Simulation summary

formula  symmetry  theory  result
monoclinic RuNi3Si2  P2_1/m  DFT-r2SCAN  net magnetic moment μ 0.0 Bohr magnetons per atom
tetragonal SnZnAg2Te4  I-4  perturbation theory (r²SCAN)  clamped-ion permittivity ε∞ used for AMSET transport calculations 11.2
orthorhombic MoHf3N6  Cmc2_1  DFT-r2SCAN  formation energy per atom -1.4 eV atom⁻¹
InGaP2S8  P222  DFT-r2SCAN  electronic contribution to the dielectric constant from r2SCAN 4.05